Computed values

formula; space group; system; functional; result
orthorhombic intermetallic RhPt5; #65; -3% biaxial strain in the (010) plane; r2SCAN; "maximum first-shell Pt–neighbour separation r_max 2.823 angstrom; perpendicular strain ε_⊥ along the (010) normal 3.966 %"
Sc2Se3; Immm; -; LDA; formation energy -1.77 eV/atom